Q: What does WC give for In4Sb3P (space group No. 215) (remark: doubtful: it includes the strain energy of another functional's geometry)?
A: The energy of mixing from InSb and InP in the F-43m structure is 33.07 meV/atom.

Q: What does DFT-PBE give for In3Sb2P (space group No. 119) (remark: doubtful: the cell and its end members may not have kept one structure)?
A: The energy of mixing from InSb and InP in the F-43m structure is 43.67 meV/atom.